Formula	Symmetry	Case	Method	Result
perovskite InLaO3	-	[100] axis strained uniaxially by -1.5%	GGA-PBEsol	min. optical phonon freq. at Γ (imag. as negative) 66.32 cm⁻¹; average electronic part of the relative permittivity 4.939; directionally averaged long-wavelength refractive index 2.222
Ti2BiKO6	P4mm	-	r²SCAN	min. optical phonon freq. at Γ (imag. as negative) 82.72 cm⁻¹; average electronic part of the relative permittivity 5.170; directionally averaged long-wavelength refractive index 2.274
Zr3S2Se4	R3	at 1 GPa	SevenNet-l3i5+D3(BJ) (machine-learned potential)	min. optical phonon freq. at Γ (imag. as negative) 69.25 cm⁻¹
CuBe5	F-43m	-	HSE	min. optical phonon freq. at Γ (imag. as negative) 245.7 cm⁻¹
SrBaSbI	R3m	-	PET-OMat-S (machine-learned potential)	min. optical phonon freq. at Γ (imag. as negative) 42.80 cm⁻¹
TlLaO3	P63/mmc	-	GGA-PBEsol	min. optical phonon freq. at Γ (imag. as negative) -71.36 cm⁻¹; average electronic part of the relative permittivity 5.449; directionally averaged long-wavelength refractive index 2.334; linear birefringence (e-ray index minus o-ray index) -0.011
Rh3BaB2	P6/mmm	under biaxial strain of -1% in the (0001) plane	r²SCAN	min. optical phonon freq. at Γ (imag. as negative) 86.67 cm⁻¹
HgLi2SiS2Se2	C2	-	PET-OMat-S (machine-learned potential)	min. optical phonon freq. at Γ (imag. as negative) 46.18 cm⁻¹